When calcite-type gallium orthoborate is calculated with r2SCAN+rVV10, the density is 5.00 g/cm³, the energy above competing phases is -43 meV/atom and the cohesive energy is 5.94 eV/atom. We ran r2SCAN on In6TeO12 (space group R-3, rhombohedral) and found that its density is 7.16 g/cm³, its energy above competing phases is 4 meV/atom and its cohesive energy is 4.39 eV/atom. We ran r2SCAN+U on KGdW2O8 (space group C2/c) and found that its density is 7.14 g/cm³ and its energy above competing phases is -42 meV/atom. Experiment gives it a density of 7.27 g/cm³ (single crystal). We ran r2SCAN+rVV10 on SnIn2I8 (space group C2/m, monoclinic) and found that its density is 4.74 g/cm³, its energy above competing phases is 28 meV/atom and its cohesive energy is 2.41 eV/atom. We ran r2SCAN on kotulskite (palladium monotelluride) (space group P6_3/mmc, hexagonal) and found that its density is 8.94 g/cm³, its energy above competing phases is 23 meV/atom, its cohesive energy is 3.53 eV/atom and its states at Fermi level is 0.53 per eV per atom. In experiments on it, the density is 9.18 g/cm³ (kotulskite, nickeline type) and the cohesive energy is 626 kJ/mol (heats of formation). When AlK3Se3 (space group P2_1/c, monoclinic) is calculated with r2SCAN, the density is 2.90 g/cm³, the energy above competing phases is -21 meV/atom and the cohesive energy is 3.36 eV/atom. When Ga7Gd24SbO48 (space group Cm, monoclinic) is calculated with r2SCAN, the density is 7.64 g/cm³. We ran HSE06 on Si53B (space group F-43m, cubic) and found that its density is 2.33 g/cm³ and its energy above competing phases is 25 meV/atom.